First-principles data

HSE06 ΔSCF on r2SCAN+rVV10 geometries predicts that a C atom (in a molecule with no bond to the surface; bonded to 3 H and O) of intact adsorbed SiMe3(OMe) on (101)-oriented α-cristobalite SiO2 with a single-silanol surface concentration of 4.9 × 10¹⁴ cm⁻² (coverage = 0.61/nm2) (remark: not checked against measurements) has a core-level C 1s binding-energy shift (relative to C bonded to 3 H and O in gaseous SiMe3(OMe)) of -0.06 eV.